Computed values

PBE+D3 gives Al2AsP (Pmn2_1) an average volume per atom of 22.1 Å³ per atom.
DFT (r2SCAN) predicts that the (100) facet of NbO4W (Cmmm) (10.6-Å-thick slab) has a N(E) within ~0.2 eV of EF of 0.479 states/eV per atom.
AM05 predicts that the (100) facet of NbTa (Cmmm) (9.8-Å-thick slab) has a WF of 2.99 eV.
DFT (r2SCAN) predicts that Al substituting for Sn in SnC7 (P-43m) (1 in 4) (remark: doubtful) has a ΔE_sub of -4.45 eV.
DFT (PBEsol) gives the (100) surface of ZrO2 (Pca21) (7.9 Å film) a valence band maximum below the vacuum level of 7.34 eV.
revPBE predicts that a (111) surface slab of CoSi2 (roughly 12 Å in thickness, outermost Si sites occupied by Cu) has a WF of 4.24 eV.
optB86b-vdW predicts that a neutral N vacancy in HfZrCN (P4/mmm) (32-atom cell, from the pure elements) (remark: doubtful: it includes the strain energy of another functional's geometry) has a formation enthalpy of 4.08 eV.
SCAN gives Li3YBi2 (P-3m1) a N(E) within ~0.4 eV of EF of 0.073 states/eV per atom.
hybrid DFT (HSE06) gives S5Se3Sn3Zr (P1) a calculated Eg of 1.18 eV.
LDA (VWN) gives Si4TiZr (Pmmn) a N(E) within ~0.4 eV of EF of 0.263 states/eV per atom.
PBE+D3(BJ) gives Ge5Sn3 (P3m1) a calculated HOMO-LUMO gap of 0.000 eV.
DFT-LDA predicts that the (11-20) facet of AgInSn (P3m1) (6.7-Å-thick slab) (remark: doubtful) has a N(E) within ~0.2 eV of EF of 0.324 states/eV per atom.